Calculated properties

compound	space group	method	result
NaCl-type HgSe	-	r2SCAN	elastic constant (C11) 83.2 GPa; elastic constant (C12) 59.1 GPa; elastic constant (C44) 20.7 GPa
C$_{4}$H$_{5}$F$_{2}$NO$_{2}$	P2$_{1}$/c	r2SCAN+rVV10	elastic constant (C44) 8.3 GPa; elastic constant (C55) 7.4 GPa; elastic constant (C66) 10.8 GPa; elastic constant (C15) -0.8 GPa; elastic constant (C25) 2.4 GPa; elastic constant (C35) -0.8 GPa